DFT-r2SCAN predicts that Be$_7$Si$_2$Ti$_3$ [C2] has a density of 3.39 g/cm³, an energy above competing phases of 59 meV/atom, a cohesive energy of 4.53 eV/atom and a states at Fermi level of 0.17 per eV per atom. r2SCAN+rVV10 gives Cu2MgSiTe4 [I-42m] a density of 5.23 g/cm³, an energy above competing phases of 25 meV/atom and a cohesive energy of 3.43 eV/atom. DFT-r2SCAN predicts that MoNiP2 [P63/mmc] has a density of 6.72 g/cm³, an energy above competing phases of -31 meV/atom, a cohesive energy of 4.89 eV/atom and a states at Fermi level of 0.26 per eV per atom. DFT-r2SCAN predicts that PtAu2O6 [Pnnm] has a density of 11.01 g/cm³, a cohesive energy of 3.35 eV/atom and a states at Fermi level of 0.387 per eV per atom. r2SCAN+U predicts that Ba$_2$Cu$_2$O$_5$ [Pna2$_1$] has a density of 5.28 g/cm³ and an energy above competing phases of 40 meV/atom. DFT-HSE06 gives B$_{32}$Hf$_2$Lu$_6$Re$_3$V$_5$ [Pm] a density of 9.20 g/cm³ and an energy above competing phases of 21 meV/atom. r2SCAN+rVV10 predicts that Li2Be5P4 [P-42m] has a density of 2.06 g/cm³, an energy above competing phases of 71 meV/atom and a cohesive energy of 3.79 eV/atom. DFT-r2SCAN gives Sc2GeN [P63/mmc] a density of 4.78 g/cm³, an energy above competing phases of 100 meV/atom, a cohesive energy of 5.61 eV/atom and a states at Fermi level of 0.27 per eV per atom.